Computed values

* NaCuF$_{3}$ in Pnma, (001) face, 10.7 Å film: r²SCAN (remark: doubtful: two programs disagree under PBEsol) magnetic moment 0.20 μB/atom
* MnCu4In in P63mc: HSE12 magnetic moment 0.76 μB/atom
* TiMnRuAl in F$\bar{4}$3m, (110) face, 8.4 Å film: PBEsol magnetic moment 0.57 μB/atom
* V$_{2}$MnBr$_{6}$ in C2/m: rVV10 (remark: not the ground state) magnetic moment 1.22 μB/atom